First-principles data

Within r2SCAN+rVV10, a surface S atom (bonded to 3 Zn, and to Hf of the adsorbate; 0.1 Å below the adsorbate-free surface's top heavy atom; one of 2 alike) beside intact adsorbed HfCl4 on bare zinc-blende ZnS(110) (adsorbed at an areal density of 0.82/nm²) is found to have a min. S-Zn bond distance of 2.29 Å, a longest S–Zn bond length of 2.33 Å and a substrate–adsorbate bond distance d(S–Hf) of 2.83 Å.